r2SCAN+rVV10 predicts that Tl2CuI3 in Pnnm has a ΔE(VB1–VB2) of 0.00 eV.

r2SCAN meta-GGA predicts that Li3AlBi2 in Ibam has a ΔE(VB1–VB2) of 0.20 eV.

r2SCAN+rVV10 predicts that C20H12Cl4N2 in P21/c has a ΔE(VB1–VB2) of 0.00 eV.

r2SCAN meta-GGA predicts that Ba4BiSbO8 in Cmmm has a ΔE(VB1–VB2) of 1.68 eV.

r2SCAN+rVV10 predicts that SrCaPb2Cl8 in P2/m has a ΔE(VB1–VB2) of 0.11 eV.

r2SCAN+rVV10 gives MgScInI6 in P312 a ΔE(VB1–VB2) of 1.02 eV.

r2SCAN+rVV10 gives Cs3BiSe3 in P213 a ΔE(VB1–VB2) of 0.00 eV.

r2SCAN+rVV10 predicts that C10H24CdCl2N4S2 in P-1 has a ΔE(VB1–VB2) of 0.19 eV.

r2SCAN+rVV10 predicts that RbH2Cl in Pmmn has a ΔE(VB1–VB2) of 0.00 eV.

r2SCAN+rVV10 gives Fr2RbInI6 in Fm-3m a ΔE(VB1–VB2) of 0.00 eV.

r2SCAN+rVV10 gives TlAc2PaS6 in R3 a ΔE(VB1–VB2) of 0.88 eV.

r2SCAN+rVV10 gives Tl3Tm2ScTe6 in C2/m a ΔE(VB1–VB2) of 0.91 eV.

r2SCAN meta-GGA predicts that BaCaAs2O7 in P-1 has a ΔE(VB1–VB2) of 0.00 eV.

r2SCAN meta-GGA predicts that Na3CaB5O10 in P-1 has a ΔE(VB1–VB2) of 0.11 eV.

r2SCAN+rVV10 predicts that C10H8Br2CdCl2N2 in P21/c has a ΔE(VB1–VB2) of 0.00 eV.

r2SCAN+rVV10 predicts that AgScTe2 in R-3m has a ΔE(VB1–VB2) of 0.00 eV.

r2SCAN meta-GGA gives KCeVO5 in C2/c a ΔE(VB1–VB2) of 0.40 eV.

r2SCAN+rVV10 predicts that C22H24N4O10 in P-1 has a ΔE(VB1–VB2) of 0.31 eV.

r2SCAN+rVV10 predicts that Rb2KInBr4 in P2/m has a ΔE(VB1–VB2) of 1.48 eV.

r2SCAN+rVV10 predicts that CdZn2Se3 in Cc has a ΔE(VB1–VB2) of 0.00 eV.

r2SCAN meta-GGA predicts that K2UMoO6(IO3)2 in P21/c has a ΔE(VB1–VB2) of 0.00 eV.

r2SCAN+rVV10 gives cotunnite-type barium bromide chloride a ΔE(VB1–VB2) of 0.00 eV.

r2SCAN+rVV10 predicts that CsRb2TlBr4 in P2/m has a ΔE(VB1–VB2) of 0.44 eV.

r2SCAN+rVV10 gives C9H8N4O2S in P-1 a ΔE(VB1–VB2) of 0.04 eV.

r2SCAN+rVV10 gives Tl3PrY2Te6 in C2/m a ΔE(VB1–VB2) of 0.91 eV.

r2SCAN meta-GGA predicts that Ho2ReO5 in I4/m has a ΔE(VB1–VB2) of 0.00 eV.

r2SCAN meta-GGA predicts that Pd3(AsO4)2 in P-1 has a ΔE(VB1–VB2) of 0.26 eV.

r2SCAN+rVV10 predicts that Rb2NaYBr6 in P21/c has a ΔE(VB1–VB2) of 0.00 eV.

r2SCAN+rVV10 gives C8H18Cl3O5Pr in P-1 a ΔE(VB1–VB2) of 0.05 eV.

r2SCAN+rVV10 gives C10H9NO6 in P-1 a ΔE(VB1–VB2) of 0.00 eV.

r2SCAN meta-GGA predicts that K2PtCl4F2 in I4/mmm has a ΔE(VB1–VB2) of 0.00 eV.

r2SCAN meta-GGA predicts that bismuth indate in Pcca has a ΔE(VB1–VB2) of 0.00 eV.